| Compound | System | Functional | Remark | ¹⁷O quadrupolar coupling constant C_Q [MHz] |
|---|---|---|---|---|
| underdense amorphous InGaZnO4 of density 5.24 g/cm³ | O atom (bonded to 1 In and 2 Zn; 2.80 Å from the defect) at interstitial H (charge -1; as H on metal; nearest metals Zn at 1.8 Å, In at 1.9 Å, Zn at 2.7 Å, Ga at 2.7 Å and In at 2.8 Å) | HSE06 on r2SCAN geometries | such values missed their lab check; a learned potential made the glass; usually not the lowest form at this charge; includes a lasting rearrangement of the glass | 4.71 |